| compound | space group | system | functional | remark | result |
|---|---|---|---|---|---|
| beta-Si3N4 | P63/m | P on Si's site next to P on Si's site, charge 0, Cs symmetry, local vibrational mode: the 2nd highest of 4, mostly of atoms other than the defect's P, in a phonon gap | DFT (r2SCAN) | its lab check passed, but had no case like this | vibrational frequency in the harmonic approximation 832 cm^-1 |
| α-cristobalite SiO2(101) surface with 2.4 trimethylsiloxy and 2.4 OH groups per nm² | - | band of the umbrella of CH3 bonded to Si (12 modes per cell), 1.6 nm² cell | DFT-PBEsol | such values missed their lab check in r2SCAN+rVV10; one of several forms of this termination | intensity-weighted band centre (harmonic) 1207 cm^-1 |
| Si(001)-(2×1):H surface (termination intact outside the sites involved) | - | band of the rock of GeH3 bonded to Ge (mixed with the rock of GeH3 bonded to Si; 2 modes per cell) at the reacting site after the step Ge2H6(g) → GeH3* + GeH3* (at neighbouring atoms of two dimers in one row (bare Si and bare Ge)), 2.4 nm² cell | DFT-PBEsol | the product may have lower forms | intensity-weighted band centre (harmonic) 441 cm^-1 |
| baddeleyite (zirconia) | - | C–C complex (C(O)–C(O)), charge +4, at a 3-fold site of O, C1 symmetry, local vibrational mode: the highest of 3, shared by the defect's C and C | PBEsol at r2SCAN's lattice | its lab check passed, but had no case like this | vibrational frequency in the harmonic approximation 1520 cm^-1 |